Computed values

- Pd₃Pb₂S₂ (R-3m): r2SCAN average volume per atom 20.8 Å³ per atom